CuPd₈ (space group I4/mmm, #139)
functional: DFT-r2SCAN
remark: metallic, and in good metals electrons carry most of the heat
bulk modulus divided by modulus of rigidity: 3.38
longitudinal wave velocity: 4.62 km s⁻¹
shear wave velocity: 2.13 km s⁻¹
Debye sound velocity v_D: 2.40 km s⁻¹
T_D: 292 K
amorphous limit of the lattice thermal conductivity: 0.83 W/m·K

Zr₂ScSi₂ (space group P4/mbm, #127)
functional: DFT-r2SCAN
remark: metallic, and in good metals electrons carry most of the heat
bulk modulus divided by modulus of rigidity: 1.40
longitudinal wave velocity: 6.99 km s⁻¹
shear wave velocity: 4.23 km s⁻¹
Debye sound velocity v_D: 4.68 km s⁻¹
T_D: 523 K
amorphous limit of the lattice thermal conductivity: 1.2 W/m·K

Ca2PtSnO6 (space group P21/c)
functional: DFT-r2SCAN
bulk modulus divided by modulus of rigidity: 2.26
longitudinal wave velocity: 6.40 km s⁻¹
shear wave velocity: 3.37 km s⁻¹
Debye sound velocity v_D: 3.77 km s⁻¹
T_D: 491 K
amorphous limit of the lattice thermal conductivity: 1.4 W/m·K

AuNi₆Mo (space group P4/mmm, #123)
functional: DFT-r2SCAN
remark: metallic, and in good metals electrons carry most of the heat
bulk modulus divided by modulus of rigidity: 2.38
longitudinal wave velocity: 5.54 km s⁻¹
shear wave velocity: 2.88 km s⁻¹
Debye sound velocity v_D: 3.22 km s⁻¹
T_D: 420 K
amorphous limit of the lattice thermal conductivity: 1.2 W/m·K

Zn₂Pd₂Mg (space group C2/m, #12)
functional: DFT-r2SCAN
remark: metallic, and in good metals electrons carry most of the heat
bulk modulus divided by modulus of rigidity: 4.29
longitudinal wave velocity: 4.22 km s⁻¹
shear wave velocity: 1.78 km s⁻¹
Debye sound velocity v_D: 2.01 km s⁻¹
T_D: 244 K
amorphous limit of the lattice thermal conductivity: 0.72 W/m·K

antifluorite magnesium stannide
functional: DFT-r2SCAN
bulk modulus divided by modulus of rigidity: 1.26
longitudinal wave velocity: 5.13 km s⁻¹
shear wave velocity: 3.18 km s⁻¹
Debye sound velocity v_D: 3.51 km s⁻¹
T_D: 354 K
amorphous limit of the lattice thermal conductivity: 0.73 W/m·K
expt.: Debye temperature 240 K

Au₃Ag₄Pd₂ (space group C2/m, #12)
functional: DFT-r2SCAN
remark: metallic, and in good metals electrons carry most of the heat
bulk modulus divided by modulus of rigidity: 3.81
longitudinal wave velocity: 3.68 km s⁻¹
shear wave velocity: 1.62 km s⁻¹
Debye sound velocity v_D: 1.83 km s⁻¹
T_D: 213 K
amorphous limit of the lattice thermal conductivity: 0.59 W/m·K

TaURbS₆ (space group P312, #149)
functional: r2SCAN+rVV10
bulk modulus divided by modulus of rigidity: 2.66
longitudinal wave velocity: 2.88 km s⁻¹
shear wave velocity: 1.44 km s⁻¹
Debye sound velocity v_D: 1.61 km s⁻¹
T_D: 156 K
amorphous limit of the lattice thermal conductivity: 0.34 W/m·K

thorium monoantimonide (space group Pm3̄m, #221)
functional: r2SCAN+rVV10
remark: metallic, and in good metals electrons carry most of the heat
bulk modulus divided by modulus of rigidity: 2.03
longitudinal wave velocity: 3.70 km s⁻¹
shear wave velocity: 2.02 km s⁻¹
Debye sound velocity v_D: 2.25 km s⁻¹
T_D: 219 K
amorphous limit of the lattice thermal conductivity: 0.46 W/m·K

sodium cuprate(III) (space group C2/m, #12)
functional: DFT-r2SCAN
bulk modulus divided by modulus of rigidity: 1.98
longitudinal wave velocity: 5.36 km s⁻¹
shear wave velocity: 2.94 km s⁻¹
Debye sound velocity v_D: 3.28 km s⁻¹
T_D: 434 K
amorphous limit of the lattice thermal conductivity: 1.2 W/m·K

ZnRuW (space group P4/nmm, #129)
functional: DFT-r2SCAN
remark: metallic, and in good metals electrons carry most of the heat
bulk modulus divided by modulus of rigidity: 2.06
longitudinal wave velocity: 5.27 km s⁻¹
shear wave velocity: 2.86 km s⁻¹
Debye sound velocity v_D: 3.19 km s⁻¹
T_D: 390 K
amorphous limit of the lattice thermal conductivity: 1.0 W/m·K

La4NiZn3 (space group P4/mmm)
functional: DFT-r2SCAN
remark: metallic, and in good metals electrons carry most of the heat
bulk modulus divided by modulus of rigidity: 3.88
longitudinal wave velocity: 3.27 km s⁻¹
shear wave velocity: 1.43 km s⁻¹
Debye sound velocity v_D: 1.62 km s⁻¹
T_D: 164 K
amorphous limit of the lattice thermal conductivity: 0.40 W/m·K

uranium trisilicide (space group Pm3̄m, #221)
functional: DFT-r2SCAN
remark: metallic, and in good metals electrons carry most of the heat
bulk modulus divided by modulus of rigidity: 1.26
longitudinal wave velocity: 5.54 km s⁻¹
shear wave velocity: 3.44 km s⁻¹
Debye sound velocity v_D: 3.79 km s⁻¹
T_D: 445 K
amorphous limit of the lattice thermal conductivity: 1.1 W/m·K

Al₅Au₅Ba₂ (space group Amm2, #38)
functional: DFT-r2SCAN
remark: metallic, and in good metals electrons carry most of the heat
bulk modulus divided by modulus of rigidity: 2.16
longitudinal wave velocity: 3.82 km s⁻¹
shear wave velocity: 2.05 km s⁻¹
Debye sound velocity v_D: 2.29 km s⁻¹
T_D: 245 K
amorphous limit of the lattice thermal conductivity: 0.57 W/m·K

Mo₂TiScC₃ (space group Cm, #8)
functional: DFT-r2SCAN
remark: metallic, and in good metals electrons carry most of the heat
bulk modulus divided by modulus of rigidity: 1.70
longitudinal wave velocity: 7.47 km s⁻¹
shear wave velocity: 4.29 km s⁻¹
Debye sound velocity v_D: 4.76 km s⁻¹
T_D: 616 K
amorphous limit of the lattice thermal conductivity: 1.7 W/m·K

PtLa₆Se₅ (space group C2/m, #12)
functional: r2SCAN+rVV10
remark: metallic, and in good metals electrons carry most of the heat
bulk modulus divided by modulus of rigidity: 2.11
longitudinal wave velocity: 4.08 km s⁻¹
shear wave velocity: 2.20 km s⁻¹
Debye sound velocity v_D: 2.46 km s⁻¹
T_D: 240 K
amorphous limit of the lattice thermal conductivity: 0.51 W/m·K

Sn₁₂Ni₄Ba (space group Im3̄, #204)
functional: DFT-r2SCAN
remark: metallic, and in good metals electrons carry most of the heat
bulk modulus divided by modulus of rigidity: 2.83
longitudinal wave velocity: 3.78 km s⁻¹
shear wave velocity: 1.85 km s⁻¹
Debye sound velocity v_D: 2.08 km s⁻¹
T_D: 217 K
amorphous limit of the lattice thermal conductivity: 0.51 W/m·K

FeYBaO₄ (space group Pnma, #62)
functional: r2SCAN+U
bulk modulus divided by modulus of rigidity: 1.96
longitudinal wave velocity: 6.28 km s⁻¹
shear wave velocity: 3.46 km s⁻¹
Debye sound velocity v_D: 3.86 km s⁻¹
T_D: 479 K
amorphous limit of the lattice thermal conductivity: 1.3 W/m·K

IrCo₅W₂ (space group Amm2, #38)
functional: DFT-r2SCAN
remark: metallic, and in good metals electrons carry most of the heat
bulk modulus divided by modulus of rigidity: 1.84
longitudinal wave velocity: 5.48 km s⁻¹
shear wave velocity: 3.08 km s⁻¹
Debye sound velocity v_D: 3.42 km s⁻¹
T_D: 444 K
amorphous limit of the lattice thermal conductivity: 1.2 W/m·K

Sn₂PdRuTa₂ (space group I4̄2d, #122)
functional: DFT-r2SCAN
bulk modulus divided by modulus of rigidity: 2.42
longitudinal wave velocity: 4.84 km s⁻¹
shear wave velocity: 2.50 km s⁻¹
Debye sound velocity v_D: 2.80 km s⁻¹
T_D: 308 K
amorphous limit of the lattice thermal conductivity: 0.75 W/m·K

Ir₅Sc₃B₂ (space group P4/mbm, #127)
functional: DFT-r2SCAN
remark: metallic, and in good metals electrons carry most of the heat
bulk modulus divided by modulus of rigidity: 1.89
longitudinal wave velocity: 5.37 km s⁻¹
shear wave velocity: 2.99 km s⁻¹
Debye sound velocity v_D: 3.33 km s⁻¹
T_D: 412 K
amorphous limit of the lattice thermal conductivity: 1.1 W/m·K

InCsSb (space group C2/m, #12)
functional: r2SCAN+rVV10
bulk modulus divided by modulus of rigidity: 1.56
longitudinal wave velocity: 2.79 km s⁻¹
shear wave velocity: 1.64 km s⁻¹
Debye sound velocity v_D: 1.82 km s⁻¹
T_D: 162 K
amorphous limit of the lattice thermal conductivity: 0.30 W/m·K

Os₇Sc₄Ge₆ (space group Im3̄m, #229)
functional: DFT-r2SCAN
remark: metallic, and in good metals electrons carry most of the heat
bulk modulus divided by modulus of rigidity: 2.20
longitudinal wave velocity: 5.17 km s⁻¹
shear wave velocity: 2.75 km s⁻¹
Debye sound velocity v_D: 3.07 km s⁻¹
T_D: 365 K
amorphous limit of the lattice thermal conductivity: 0.94 W/m·K

BaSe3 (space group Pc)
functional: r2SCAN+rVV10
bulk modulus divided by modulus of rigidity: 4.25
longitudinal wave velocity: 2.74 km s⁻¹
shear wave velocity: 1.16 km s⁻¹
Debye sound velocity v_D: 1.31 km s⁻¹
T_D: 124 K
amorphous limit of the lattice thermal conductivity: 0.28 W/m·K

CdBeO2 (space group I-42d)
functional: DFT-r2SCAN
bulk modulus divided by modulus of rigidity: 2.51
longitudinal wave velocity: 6.18 km s⁻¹
shear wave velocity: 3.15 km s⁻¹
Debye sound velocity v_D: 3.53 km s⁻¹
T_D: 483 K
amorphous limit of the lattice thermal conductivity: 1.5 W/m·K

Al2AsP (space group P-4m2)
functional: DFT-r2SCAN
bulk modulus divided by modulus of rigidity: 1.72
longitudinal wave velocity: 6.94 km s⁻¹
shear wave velocity: 3.97 km s⁻¹
Debye sound velocity v_D: 4.41 km s⁻¹
T_D: 471 K
amorphous limit of the lattice thermal conductivity: 1.1 W/m·K

Co₂ErSi₂ (space group I4/mmm, #139)
functional: DFT-r2SCAN
remark: metallic, and in good metals electrons carry most of the heat
bulk modulus divided by modulus of rigidity: 1.48
longitudinal wave velocity: 6.24 km s⁻¹
shear wave velocity: 3.72 km s⁻¹
Debye sound velocity v_D: 4.12 km s⁻¹
T_D: 507 K
amorphous limit of the lattice thermal conductivity: 1.3 W/m·K

double perovskite Sc₂MnNiO₆
functional: r2SCAN+U
bulk modulus divided by modulus of rigidity: 2.12
longitudinal wave velocity: 8.06 km s⁻¹
shear wave velocity: 4.34 km s⁻¹
Debye sound velocity v_D: 4.84 km s⁻¹
T_D: 672 K
amorphous limit of the lattice thermal conductivity: 2.0 W/m·K

CsTbZnSe3 (space group Cmcm)
functional: r2SCAN+rVV10
bulk modulus divided by modulus of rigidity: 1.53
longitudinal wave velocity: 3.15 km s⁻¹
shear wave velocity: 1.86 km s⁻¹
Debye sound velocity v_D: 2.06 km s⁻¹
T_D: 198 K
amorphous limit of the lattice thermal conductivity: 0.40 W/m·K

Zn₂Ti₈C₃N₃ (space group P3̄m1, #164)
functional: DFT-r2SCAN
remark: metallic, and in good metals electrons carry most of the heat
bulk modulus divided by modulus of rigidity: 1.47
longitudinal wave velocity: 8.16 km s⁻¹
shear wave velocity: 4.87 km s⁻¹
Debye sound velocity v_D: 5.39 km s⁻¹
T_D: 710 K
amorphous limit of the lattice thermal conductivity: 1.9 W/m·K

AuTi (space group P4/mmm, #123)
functional: DFT-r2SCAN
remark: metallic, and in good metals electrons carry most of the heat
bulk modulus divided by modulus of rigidity: 2.60
longitudinal wave velocity: 4.35 km s⁻¹
shear wave velocity: 2.19 km s⁻¹
Debye sound velocity v_D: 2.46 km s⁻¹
T_D: 285 K
amorphous limit of the lattice thermal conductivity: 0.74 W/m·K

Bi₂SnPt₃ (space group Cmcm, #63)
functional: DFT-r2SCAN
remark: metallic, and in good metals electrons carry most of the heat
bulk modulus divided by modulus of rigidity: 3.56
longitudinal wave velocity: 3.47 km s⁻¹
shear wave velocity: 1.57 km s⁻¹
Debye sound velocity v_D: 1.77 km s⁻¹
T_D: 188 K
amorphous limit of the lattice thermal conductivity: 0.47 W/m·K